DFT results

A neutral Sr vacancy in SrBiAs in Cmcm, orthorhombic (30-atom simulation cell) was studied in r²SCAN (remark: doubtful), where its electronic DOS in a window of about ±0.4 eV centered on the Fermi energy equals 0.373 states/eV per atom.

Within HSE06, a neutral Pt-on-La antisite (next to 7 Pt) in La4Pt3Au in Pmm2 (32-atom cell) is found to have an electronic DOS in a window of about ±0.4 eV centered on the Fermi energy of 0.589 states/eV per atom.

Within LDA, Sb substituting for Se in Ta3WS6Se2 in Imm2 (1 in 4) is found to have an electronic DOS in a window of about ±0.4 eV centered on the Fermi energy of 0.504 states/eV per atom.

Within HSE06, a neutral Zr vacancy (next to 3 C and 3 N) in Hf₃Zr₃C₄N₂ in P3̄m1, trigonal (36-atom simulation cell) is found to have an electronic DOS in a window of about ±0.4 eV centered on the Fermi energy of 0.105 states/eV per atom.

Within LDA, Ca₂RhZn₃ in P6₃/mmc, hexagonal is found to have an electronic DOS in a window of about ±0.4 eV centered on the Fermi energy of 0.509 states/eV per atom.

A Pb-on-Al substitution (next to 7 Al, 3 Ir and 1 Ti) in TiIr₂Al₈ in Immm, orthorhombic (with 2.5% lead) was studied in r2SCAN+SOC (remark: doubtful: the average over energy may be far from the value at the Fermi level itself, and can even change the other way), where its electronic DOS in a window of about ±0.4 eV centered on the Fermi energy equals 0.296 states/eV per atom.

Within LDA, V₂Mo₂Al₃ in R3̄m, rhombohedral is found to have an electronic DOS in a window of about ±0.4 eV centered on the Fermi energy of 0.644 states/eV per atom.

Neutral Y on the Pt site (5-fold site) in Y₂TiPt₃Al₄ in P4̄m2, tetragonal (30-atom simulation cell) was studied in HSE06, where its electronic DOS in a window of about ±0.4 eV centered on the Fermi energy equals 0.458 states/eV per atom.